Compound  Space group  System  Theory  Remark  Result
NbO2V  #166  -  r2SCAN  -  density 6.43 g/cm³; energy above competing phases 48 meV/atom; cohesive energy 6.39 eV/atom; states at Fermi level 0.50 per eV per atom
BaAg9  P-31m  -  r2SCAN  -  bulk modulus 59 GPa
Cu5O8Zn  #119  -  Boltzmann equation in the hybrid HSE06  without scattering by spins  ratio of the best direction's lattice thermal conductivity to the worst's at 300 K by the Boltzmann equation in HSE06 1.31; lattice thermal conductivity in its worst direction at 300 K by the Boltzmann equation in HSE06 9.01 W/(m K); mean lattice thermal conductivity in HSE06 at 300 K 10.9 W/(m K)
Ga2N4SnZn  #111  -  r2SCAN  -  net moment 0.00 μB/atom
Pt3Te2  #12  -  r2SCAN+D4  -  shear modulus 25 GPa; Young's modulus 65 GPa
IrAlGe  F-43m  -  r2SCAN  -  shear modulus 27 GPa; Young's modulus 76 GPa
Hf5Al3N  P63/mcm  -  r2SCAN, with independent particles  -  film's extinction coefficient k at 365 nm 2.29; film's refractive index n at 365 nm 2.51
Pb2PtZr6  #189  -  r2SCAN  -  logarithmic mean energy of the phonons that couple in r2SCAN 11.0 meV; London penetration depth without defects in r2SCAN 68 nm; coherence length without defects 297 nm; spread of the superconducting gap over the Fermi surface in r2SCAN 49 %; product of λ and the phonons' mean square energy in r2SCAN 101 meV²
Cl4Cs6F30OReTa5  #1  -  HSE06  -  theoretical least direct gap 2.90 eV; theoretical band gap with spin-orbit coupling 2.84 eV
Al2GeO13SiSnTi2  #143  temperature: 300  r2SCAN  -  lattice thermal conductivity in its best direction at 300 K by the Boltzmann equation in r2SCAN 13.62 W/(m K); mean lattice thermal conductivity with one isotope of each element at 300 K by the Boltzmann equation in r2SCAN 11.78 W/(m K); share of the heat-carrying phonons' scattering that is by four-phonon collisions at 300 K by the Boltzmann equation in r2SCAN 7.0 %; free path beyond which half of the heat is carried at 300 K by the Boltzmann equation in r2SCAN 119.2 nm; lattice thermal conductivity along a at 300 K by the Boltzmann equation in r2SCAN 13.62 W/(m K); lattice thermal conductivity along b at 300 K by the Boltzmann equation in r2SCAN 13.62 W/(m K)
Ba3Ge2Se4Y2  #166  -  r2SCAN+rVV10  -  width of the hyperbolic range of photon energy 0.28 eV; chroma C* 9; lightness L* 56; redness a* 8; yellowness b* 1; least plasma energy over polarisations 1.05 eV
Sc6Se8Y  #186  -  r2SCAN  -  width of the hyperbolic range of photon energy 0.00 eV; chroma C* 29; lightness L* 46; redness a* 27; yellowness b* -11; least plasma energy over polarisations 1.31 eV
Ac4AsS3  #166  -  r2SCAN  -  energy of formation -2.18 eV/atom
Mg2Mo3O8  #186  temperature: 300  Boltzmann equation in PET-MAD, on a structure that the potential relaxed and DFT didn't  -  mean lattice thermal conductivity at 300 K by the Boltzmann equation in a learned potential 16.59 W/(m K); lattice thermal conductivity in its best direction at 300 K by the Boltzmann equation in a learned potential 19.99 W/(m K); lattice thermal conductivity in its worst direction at 300 K by the Boltzmann equation in a learned potential 9.80 W/(m K); ratio of the best direction's lattice thermal conductivity to the worst's at 300 K by the Boltzmann equation in a learned potential 2.04; mean lattice thermal conductivity with one isotope of each element at 300 K by the Boltzmann equation in a learned potential 17.37 W/(m K); mean width of the phonons, as a share of their frequency, at 300 K by the Boltzmann equation in a learned potential 1.00 %
Ba2Ga2KMg2NaSe8  #81  -  r2SCAN  -  volume 28.4 Å³/atom
Ga2Nb5Ta  #115  -  r2SCAN  -  net moment 0.00 μB/atom
AlKO8V3  #8  -  r2SCAN+U  -  bulk modulus 160 GPa
NbP2  #12  -  r2SCAN  -  shear modulus 111 GPa; Young's modulus 271 GPa
Ir6RuV  #212  -  r2SCAN  -  shear modulus 209 GPa; Young's modulus 524 GPa
BLaO5Si  #144  -  r2SCAN  -  shear modulus 68 GPa; Young's modulus 178 GPa
Tl2Hg3S4  C2/c  -  r2SCAN+rVV10  -  density 8.26 g/cm³; energy above competing phases -10 meV/atom; cohesive energy 2.45 eV/atom
Mo2O6·H2O  Cm  -  r2SCAN  -  theoretical least direct gap 3.16 eV; theoretical band gap with spin-orbit coupling 2.11 eV
L12 TaCo3  Pm-3m  double counting: fixed, bands: r2scan, kelvin: 600  r2SCAN+DMFT at 600 K with a fixed double counting  -  resistivity's change with a tenth of the assumed scattering rate 85 %
Zn9Ga4Te11  Pmm2  -  r2SCAN+rVV10  -  theoretical band gap 0.56 eV